DFT results

| Crystal | Space group | System | Theory | Remark | Result |
|---|---|---|---|---|---|
| CoPtSe4 | P1 | - | HSE | - | electronic DOS in a window of about ±0.4 eV centered on the Fermi energy 0.261 states/eV per atom |
| intermetallic Nb$_{14}$PtSn | Cmmm, no. 65 | point defect $\mathrm{Sn_{Nb}}^{0}$ (site 5 of 6), 32-atom cell | GGA-PBEsol | - | electronic DOS in a window of about ±0.4 eV centered on the Fermi energy 0.909 states/eV per atom |
| ordered Ta$_{0.5}$Nb$_{0.5}$Ru$_{2}$Co | P4/mmm, no. 123 | point defect $\mathrm{Co_{Ru}}^{0}$, 32-atom cell | HISS | - | electronic DOS in a window of about ±0.4 eV centered on the Fermi energy 0.652 states/eV per atom |
| magnesium zirconium nitride MgZr$_{3}$N$_{4}$ | I4/mmm, no. 139 | point defect $\mathrm{As_{N}}$ (next to 2 Mg and 4 Zr), 1 in 20 | HISS | - | electronic DOS in a window of about ±0.4 eV centered on the Fermi energy 0.173 states/eV per atom |
| intermetallic MnFe$_{4}$Pt$_{4}$Ni | P4mm, no. 99 | point defect $\mathrm{Ru_{Fe}}$ (site 2 of 4), 25% Ru | HSE | not the ground state | electronic DOS in a window of about ±0.4 eV centered on the Fermi energy 0.378 states/eV per atom; degree of spin polarisation around E$_{F}$ -35.94 %; M$_{tot}$ per cell 19.16 μB; largest atomic spin magnetic moment 4.229 μB |
| intermetallic Ir$_{4}$Ag$_{2}$Rh | Cmcm, no. 63 | - | GGA-PBEsol | - | electronic DOS in a window of about ±0.4 eV centered on the Fermi energy 1.040 states/eV per atom; mixing energy relative to Ir$_{4}$Rh$_{3}$ and Ir$_{4}$Ag$_{3}$ in the I4/mmm structure 115.1 meV atom⁻¹ |
| intermetallic MgLa$_{2}$Y | C2/m, no. 12 | point defect $\mathrm{Sn_{Mg}}$, 1 in 8 | HISS | - | electronic DOS in a window of about ±0.4 eV centered on the Fermi energy 0.993 states/eV per atom |
| Ba$_{2}$N$_{2}$Cl | C2/c, no. 15 | - | HSE | - | electronic DOS in a window of about ±0.4 eV centered on the Fermi energy 0.174 states/eV per atom |
| barium vanadium oxide Ba$_{2}$V$_{5}$O$_{9}$ | P4/mmm, no. 123 | point defect $\mathrm{Vac_{Ba}}^{0}$, 32-atom cell | GGA-PBEsol | - | electronic DOS in a window of about ±0.4 eV centered on the Fermi energy 0.393 states/eV per atom |
| CrPt2Al | P4/mmm | neutral Al vacancy, 32-atom cell | GGA-PBEsol | - | electronic DOS in a window of about ±0.4 eV centered on the Fermi energy 0.673 states/eV per atom; degree of spin polarisation around E$_{F}$ 43.03 %; M$_{tot}$ per cell 28.47 μB; largest atomic spin magnetic moment 3.151 μB |
| intermetallic Ag$_{2}$Au$_{6}$Sn | Immm, no. 71 | - | r²SCAN | - | electronic DOS in a window of about ±0.4 eV centered on the Fermi energy 0.273 states/eV per atom; mixing energy relative to Ag$_{8}$Sn and Au$_{8}$Sn in the I4/mmm structure -47.17 meV atom⁻¹ |
| L12 NbRu$_{3}$ | Pm$\bar{3}$m, no. 221 | point defect $\mathrm{Co_{Ru}}$, 16.7% Co | LAK | - | electronic DOS in a window of about ±0.4 eV centered on the Fermi energy 1.113 states/eV per atom |
| Ti$_{2}$GaN MAX phase | - | point defect $\mathrm{In_{Ti}}$, 2.78% In | HISS | - | electronic DOS in a window of about ±0.4 eV centered on the Fermi energy 0.292 states/eV per atom |
| Cr$_{4}$GeSe$_{8}$ | F$\bar{4}$3m, no. 216 | point defect $\mathrm{Se_{Cr}}^{0}$, 26-atom cell | r²SCAN | - | electronic DOS in a window of about ±0.4 eV centered on the Fermi energy 0.145 states/eV per atom; degree of spin polarisation around E$_{F}$ 18.65 %; M$_{tot}$ per cell 20.2 μB; largest atomic spin magnetic moment 2.993 μB |
| platinum silver telluride Pt$_{3}$Ag$_{3}$Te$_{8}$ | R$\bar{3}$m, no. 166 | - | GGA-PBEsol | - | electronic DOS in a window of about ±0.4 eV centered on the Fermi energy 0.524 states/eV per atom |
| ditantalum silicide | Pnma, no. 62 | - | r²SCAN | - | electronic DOS in a window of about ±0.4 eV centered on the Fermi energy 0.338 states/eV per atom |
| ordered TaW$_{0.5}$Mo$_{0.5}$Se$_{4}$ | P1, no. 1 | point defect $\mathrm{As_{Se}}$ (site 7 of 8), 1 in 16 | r2SCAN+rVV10 | doubtful: the cells may differ in a second way, such as a distortion that only some of them made, so their differences needn't come from the stated change | electronic DOS in a window of about ±0.4 eV centered on the Fermi energy 0.444 states/eV per atom |
| Ti4Ir7Ge6 | Im-3m | neutral Ge-on-Ti antisite, 34-atom cell | r2SCAN+D3(BJ) | doubtful: the average over energy may be far from the value at the Fermi level itself, and can even change the other way | electronic DOS in a window of about ±0.4 eV centered on the Fermi energy 0.469 states/eV per atom |
| A15 Ta3Au | Pm-3n | Be substituting for Au, 1 in 8 | GGA-PBEsol | - | electronic DOS in a window of about ±0.4 eV centered on the Fermi energy 1.006 states/eV per atom |
| intermetallic ZrZn$_{3}$ | P6$_{3}$/mmc, no. 194 | point defect $\mathrm{Zn_{Zr}}^{0}$, 24-atom cell | mBEEF | - | electronic DOS in a window of about ±0.4 eV centered on the Fermi energy 0.440 states/eV per atom |
| Hf$_{3}$S$_{5}$Te | P3m1, no. 156 | point defect $\mathrm{I_{S}}$ (site 3 of 5), 1 in 20 | r²SCAN | - | electronic DOS in a window of about ±0.4 eV centered on the Fermi energy 0.255 states/eV per atom |
| silver selenide Ag$_{5}$Se | P$\bar{6}$2m, no. 189 | point defect $\mathrm{V_{Ag}}^{0}$ (next to 10 Ag and 2 Se), 36-atom cell | GGA-PBEsol | - | electronic DOS in a window of about ±0.4 eV centered on the Fermi energy 0.196 states/eV per atom |
| Hf4Bi2AsP | P-3m1 | neutral P interstitial, 32-atom cell | HSE | - | electronic DOS in a window of about ±0.4 eV centered on the Fermi energy 0.281 states/eV per atom |
| tantalum niobium molybdenum selenide Ta$_{2}$NbMoSe$_{8}$ | Imm2, no. 44 | point defect $\mathrm{Br_{Se}}$ (site 4 of 4), 1 in 16 | r2SCAN+D3(BJ) | doubtful: the cells may differ in a second way, such as a distortion that only some of them made, so their differences needn't come from the stated change | electronic DOS in a window of about ±0.4 eV centered on the Fermi energy 0.470 states/eV per atom |